First-principles data

r2SCAN+rVV10 run on Cu2ZnSiSe3S in Cm finished: ΔH_f = -0.5 eV per atom
r2SCAN meta-GGA run on Hf2CuGe2 in C2/m, (2 0 -1) surface plane finished: vacuum work function = 4.5 eV
r2SCAN meta-GGA run on Ni7Ge4 in Cmcm, (111) surface, no spin finished: vacuum work function = 4.8 eV
HSE06+MBD-FI (on r2SCAN+rVV10's structures) run on Pb2Mn3O8 in C2/m, scheme: MBD-FI, parts: layers finished: interlayer binding energy (HSE06+MBD-FI) = 20.93 meV Å⁻²
the study of a defect (r2SCAN, along one configuration coordinate) run on Be2SnSiAs4 in I-4, V on Si's site finished: defect luminescence FWHM at room temperature = 0.21 eV, Huang–Rhys parameter S of the defect center = 2.9
r2SCAN meta-GGA run on Cu7AgP16 in P1 finished: average volume per atom = 16 Å³/atom
r2SCAN meta-GGA run on La2PdAl4Ge2 in I4/mmm finished: average volume per atom = 21 Å³/atom
r2SCAN+rVV10 run on AgInSnSe4 in I-4, (1 0 0) surface plane (remark: about 0.5 eV less on a face of like energy) finished: semilocal ionisation potential IP = E_vac − E_V = 6.57 eV
r2SCAN meta-GGA run on ScHf6N in C2/c, (1 1 -4) surface plane finished: γ_surf = 2.0 J m-2
r2SCAN meta-GGA run on CsTl3Sn in Cmcm finished: average volume per atom = 36 Å³/atom
r2SCAN meta-GGA run on K2Nb3Se6 in R32 finished: ΔH_f = -1.2 eV per atom
r2SCAN+U+rVV10 run on cryolite-type Na3CuF6, (1 0 -2) surface plane finished: E_vac − E_VBM = 7.5 eV
HSE06 hybrid DFT run on Ag2HfBr6 in R-3 finished: computed smallest direct band-gap energy E_g,dir = 3.49 eV
r2SCAN meta-GGA run on Pd8Ge in I4/mmm, (3 0 1) surface plane finished: E_ad (intact H2S, r2SCAN) = -0.83 eV
a search for surface states (r2SCAN) run on BaZn2O3 in Immm (remark: may differ on a face or cut of like energy) finished: computed extent of unoccupied surface states into the band gap = 0.04 eV, computed extension of filled surface states into the gap from the valence band edge = 0.00 eV, computed combined extension of occupied and unoccupied surface states into the gap = 0.04 eV
r2SCAN+rVV10 run on Zr2Sn in I4/mcm, (1 1 1) surface plane finished: vacuum work function = 4.0 eV